r²SCAN+rVV10//rev-vdW-DF2 run on CoH(PF3)4 on Si-terminated CoSi2(111) with 6.1 preadsorbed Si atoms per nm², 1.49 nm² cell (remark: the same calculation in rev-vdW-DF2 missed its lab check on clean surfaces) finished: adsorption energy E_ads (negative = bound) = -0.75 eV, adsorption energy difference from the bare surface (positive if weaker) = -0.14 eV
r²SCAN+rVV10//rev-vdW-DF2 run on the reaction Ru(CH3C(CH2)CHC(CH2)CH2)(dmpd)* → Ru(dmpd)* + CH3C(CH2)CHC(CH2)CH2* on Ru(10-15), dmpd: 2,4-dimethylpentadienyl (remark: this method puts whole depositions too far uphill) finished: energy change of the surface reaction, each species adsorbed on its own = -0.96 eV
PW6B95-D3(BJ)//ωB97X-D3(BJ) run on post-reaction complex of the gas-phase protolysis Pt(CH2CHCH2)2 + CH3CH2OH → Pt(CH2CHCH2)(CH3CH2O) + CH3CHCH2, singlet (remark: not checked against measurements) finished: enthalpy at 298 K with respect to the infinitely separated reactants = -7.3 kJ/mol
harmonic transition-state theory on r²SCAN+rVV10//rev-vdW-DF2 run on cleavage of SiH3Cl* into SiH3* + Cl* on a tetragonal MoSi2(112) slab terminated by Si and pre-covered by 9.7 CO per nm², 1.24 nm² cell (remark: the same calculation in rev-vdW-DF2 missed its lab check on clean surfaces' barriers; the surface itself rearranges; the layer rearranges into a lower form than its reference; an adsorbed state may be short-lived; the layer has a lower arrangement that the search missed; counts from the reactant's rearranged layer; the top may be too high, as its layer is in a higher form than the reactant's; may include a further rebuilding of the surface; only an estimate, as no saddle converged) finished: log10(kf/s⁻¹) at 200 °C = -10.0, log10(kf/s⁻¹) at 300 °C = -6.3, log10(kf/s⁻¹) at 400 °C = -3.7
r²SCAN+rVV10 run on (0001)-oriented β-Si3N4 with 6.0 NH2 and 6.0 NH surface species per nm², band of the symmetric N-H stretch of weakly hydrogen-bonded NH2 bonded to Hf and Si (one mode per cell) at the reacting site after the step N-H* + HfCl4 → N-HfCl3* + HCl, 1.5 nm² cell (remark: the product may have lower forms) finished: mean bond distance of the stretching bonds = 1.014 Å, interatomic force constant along the bond axis, from the Cartesian Hessian = 40.5 eV/Å², d(H···Cl/N) = 2.35 Å
PBEsol ΔSCF on r²SCAN+rVV10 geometries run on AlN(0001) with 0.75 ML NH2 and 0.25 ML NH3 together capping every top Al atom, F atom (no bond to the surface; accepting 3 H bonds from N) of reacted hexafluorobutadiene (split into C4HF5 (with H from the slab, on N) and F (with no bond to the surface)), coverage 1.00 per nm² (remark: not checked against measurements; the slab has an unscreened polarization field; other products may be lower) finished: EB(F 1s) minus EB of F bonded to C in gaseous C4F6 (F–C 1.35 Å) = -7.22 eV
r²SCAN on HSE06 geometries run on monoclinic ZrO2 (P21/c), Nb on Zr's site next to interstitial F, charge -2, spin 1, about C1 symmetry, nucleus: Zr with 7 O at 2.03 to 2.30 Å, 3.39 Å from the atom with the most spin (remark: hardly checked against measurements for such a metal; the isotropic part lacks core polarization; in a test radical the isotropic part was over 25% off the all-electron value) finished: Zr-91 spin-dipolar hyperfine constant A_dip (A∥ = A_iso + 2A_dip) = 0.21 MHz
DFT-HSE06 run on near-interface O interstitial in the m-HfO2(001)/a-SiO2 stack, 5.2 Å into the amorphous SiO2 from interface 2, bonded to 1 O + 2 Si at charge +1, bonded to 2 Si at charge -2 (remark: one site in one model; a metastable level; the defect moves or rebonds away from this site; not converged with the cell's size; this method missed its lab check; includes rebonding) finished: unrelaxed (vertical) level for charge -1→-2, measured up from the VBM of monoclinic HfO2 = 4.63 eV, reorganization energy in the final charge state, q = -1 → -2 = 2.75 eV, unrelaxed (vertical) level for charge -2→-1, measured up from the VBM of monoclinic HfO2 = 0.46 eV, reorganization energy in the final charge state, q = -2 → -1 = 1.41 eV, ΔQ between the relaxed geometries of charge states -1 and -2 = 9.3 amu^½ Å
HSE06-D3//r²SCAN+rVV10 run on AsH3 adsorption complex on hydroxylated m-HfO2(-111) (2.3 terminal OH/nm², 2.3 bridging OH/nm², 2.3 H2O/nm²), coverage 0.76 per nm², intact (remark: not checked against measurements) finished: adsorption energy (negative if bound) = -0.67 eV
r²SCAN+rVV10 run on SnF4 (001), ligand transfer F* + TiCl4 → Cl* + TiFCl3, which hands Cl to a top Sn atom (originally bonded to 6 F; already with 2 Cl in place of as many F), 1.65 nm² cell (remark: not checked against measurements) finished: adsorption energy before reaction (negative if bound) = -0.43 eV, energy of the separated products relative to the separated reactants = 0.29 eV, ΔE from separated reactants to adsorbed products, prior to desorption = -0.13 eV, ΔE_des of the gaseous product = 0.42 eV
ωB97M-V/SMD//B3LYP-D4 run on the aqueous cleavage of the Si-N bond of SiF3-N(SiH3)2 (a cluster model of silicon nitride) by H3PO4, 6 further explicit waters, etchant at 1 mol/L, associative path (remark: this method missed its lab check) finished: G(reactant complex) − G(separated reactants) at 25 °C = 25.4 kJ/mol, Gibbs free energy difference ΔG at 25 °C of transition state 1 (Si-O formation accompanied by H transfer) with respect to the sum of the isolated reactants = 30.3 kJ/mol, ΔG of the first intermediate (adduct) vs. separated reactants at 25 °C = 4.0 kJ/mol, relative Gibbs energy of TS2 (hydrogen transfer, 25 °C, separated reactants as zero) = 36.7 kJ/mol, free energy of intermediate 2 (an adduct) with respect to the isolated reactants at 25 °C = 11.6 kJ/mol, ΔG(TS3, Si–N cleavage) vs. separated reactants at 25 °C = 31.3 kJ/mol
rev-vdW-DF2 with HSE06 band edges run on tetragonal PbTiO3, potassium incorporated on the lead sublattice (K_{Pb}), with the pure elements as reservoirs (remark: not checked against measurements) finished: ΔHf (EF = E_VBM + Eg/2) = -1.48 eV, favored charge state for the Fermi level at the gap center = -1 e
TASK run on P-substituted Si dangling-bond center (two C and one N back-bond neighbors) near the interface of nitrided SiO2 with the (11-20) face of 4H-SiC, 0.7 Å into the 4H-SiC from interface 1 (remark: one site in one model; the same calculation in HSE06 missed its lab check) finished: thermodynamic charge-state transition energy (+1/0) measured from the valence band top of 4H-SiC = 0.27 eV
DFT-r2SCAN run on Mo (Im-3m), ordered alloy with iridium at a site fraction x = 1/16 on the molybdenum sublattice, neutral Mo15Ir cell of symmetry Pm-3m, in tension along [100], other stresses relaxed finished: ε_trans (⊥ load, ⊥ [010]) at ε_axial = +1% = -0.3 %, ε_trans (⊥ load, ⊥ [010]) at ε_axial = +2.5% = -0.7 %, ε_trans (⊥ load, ⊥ [010]) at ε_axial = +5% = -1.3 %, ε_trans (⊥ load, ⊥ [010]) at ε_axial = +7.5% = -2.0 %, ε_trans (⊥ load, ⊥ [010]) at ε_axial = +10% = -2.8 %, ε_trans (⊥ load, ⊥ [010]) at ε_axial = +11.2% = -3.2 %
r²SCAN on HSE06 geometries run on diamond cubic Si, substitutional sulfur impurity (S_{Si}), charge +1, spin 1/2, about Td symmetry, nucleus: Si with 4 Si at 2.36 to 2.37 Å, 5.87 Å from the atom with the most spin, mean of 12 alike (remark: the isotropic part lacks core polarization) finished: A_iso(²⁹Si) = -12.5 MHz, axial spin-dipolar term b of the ²⁹Si A-tensor (A∥ = a_iso + 2b) = -0.43 MHz
r²SCAN+rVV10//rev-vdW-DF2 run on reaction Ni(CH2CHCH2)(Cp)* → Ni(CH2CHCH)(Cp)* + H* on Al-terminated Ni2Al3(10-11) (remark: the same calculation in rev-vdW-DF2 missed its lab check; the barrier may be too low, as DFT didn't follow the whole path) finished: activation energy from the adsorbed reactant = 0.60 eV, apparent activation energy relative to the gas-phase reactant = -0.66 eV
RPBE//rev-vdW-DF2 run on the reaction NbF5* + H* → NbF4* + HF* on Si-terminated NbSi2(10-12) precovered with 9.8 H per nm², 1.53 nm² cell (remark: it may split as it lands; the surface itself rearranges; the layer rearranges into a higher form than its reference, and a lower one may exist; the barrier may be too low, as DFT didn't follow the whole path; DFT didn't follow the whole path) finished: Ea relative to separately adsorbed reactants = 2.15 eV
DD-PBE0 on HSE06 geometries run on monoclinic Ga2O3, strontium incorporated on the gallium sublattice (Sr_{Ga}), charge +2, spin 3/2, on the Ga site with 6 O at a mean 2.00 Å, about Cs symmetry, nucleus: Ga with 4 O at 1.81 to 1.87 Å, 3.89 Å from the atom with the most spin, mean of 2 alike (remark: a lower, rearranged state exists; a state with opposed spins is lower; the ground state is unsure; the sign means little, as η is near 1) finished: ⁶⁹Ga nuclear quadrupole coupling eQV_zz/h = -31.2 MHz
TASK run on V_Ga near the interface of SiO2 on the polar faces of Al0.25Ga0.75N, 5.8 Å into the Al0.25Ga0.75N from interface 1, the metal face, (0001), of Al0.25Ga0.75N against SiO2, at a site bonded to 4 N (remark: one site in one model; a metastable level in HSE06; the defect moves or rebonds away from this site; not converged with the cell's size; a broken-symmetry spin state; the same calculation in HSE06 missed its lab check) finished: Et − Ev (+2/+1), Al0.25Ga0.75N = 0.38 eV
r²SCAN+rVV10 with PBEsol's Born charges and ε∞ run on rutile TiO2 with 2 La for Ti and 2 interstitial Li in 8 formula units, lowest arrangement found, stress-free, space group P1, the ideal rutile cell's axes a ≤ b, single domain at 0 K and fixed strain (remark: this method missed its lab check; the rutile cell is partly reconstructed; another form of the cell is lower in this method; undoped rutile TiO2 comes out much too soft) finished: orientationally averaged static dielectric constant = 21.4, static dielectric constant along a = 23.2, b-axis static k value = 21.6, static dielectric tensor component εcc = 19.5
r²SCAN+rVV10 run on bare (110) face of InP, reaction Te(C2H5)2(g) → TeC2H5* + C2H5* (dissociative adsorption; TeC2H5 goes to the In atom and C2H5 to the P atom) at two bonded surface atoms (bare In and bare P), 1.47 nm² cell (remark: not checked against measurements) finished: reactant adsorption energy (negative if bound) = -1.45 eV, reaction energy ΔE (separated reactants → product) = -1.80 eV
optB88-vdW on rev-vdW-DF2 geometries run on bare rutile SnO2(110), ordered monolayer of the carboxylic acid C13H26O2 (R-COOH → RCOO* + H*, R = dodecyl, H* on a surface anion) (remark: this kind of calculation missed its lab check; sensitive to the slab's thickness; at one density or more, not every molecule is bonded to the surface; at one density or more, protons moved, so the layer isn't quite the equation's product) finished: surface density that minimises the energy per adsorbed molecule (2.33, 3.11 and 4.66 compared) = 2.33 molecules/nm²
HSE06 + one-dimensional multiphonon theory run on 4H-SiC, arsenic incorporated on the silicon sublattice neighboring an interstitial hydrogen atom (As_{Si}–H_{i}), on the quasi-cubic site of Si, net spin 0 μB at charge +2 and 1 μB at charge +1, in a metastable form at charge +2 (remark: one charge is never the lowest (negative U); the pair isn't bound at some charges; the carrier changes its orbital on the way; one vibration describes it poorly; such values missed their lab check badly, and real capture can be far faster) finished: hole trapping cross-section at 300 K, direct multiphonon mechanism, trap charge +1 before capture = 3.5e-19 cm², hole trapping cross-section at 150 K, direct multiphonon mechanism, trap charge +1 before capture = 6e-20 cm², hole trapping cross-section at 450 K, direct multiphonon mechanism, trap charge +1 before capture = 7.8e-19 cm², hole trapping coefficient at 300 K via direct multiphonon emission, trap charge state +1 prior to capture = 3.2e-12 cm³/s, apparent activation energy Eσ for hole capture at charge +1, from the cross-section near 300 K = 0.06 eV
ωB97M-V/C-PCM//B3LYP-D4 run on aqueous cleavage of the Si-Ge bond of SiH-Ge at a corner of a ten-atom cage cut from silicon and capped with H, as on a (111) face, with Si elsewhere (a cluster model of SiGe) by water, 3 further explicit waters, in pure water, associative path (remark: this method missed its lab check; rough, as its top isn't a saddle; ωB97M-V's barriers for Ge and SiGe are far above those from measured etch rates) finished: ΔG‡ at 25 °C (maximum rise in G from the reactants or any prior minimum) = 132.4 kJ/mol, log10(k_Eyring/s⁻¹) per bond at 25 °C in pure water = -10.4